* GeNi4Si3 (Pm): LDA (remark: doubtful: it includes the strain energy of another functional's geometry) enthalpy of formation -0.5 eV per atom
* CaO6Ru2Sr (I-42m), +3% uniaxial strain along [110]: PBEsol magnetic moment 0.1 μB/atom
* S3TeZn4 (Cm): LDA calculated direct gap E_g,dir 0.985 eV
* LaO6RuSr2 (R-3): HSE06@PBE (remark: not the ground state) largest on-site spin moment 2.008 Bohr magnetons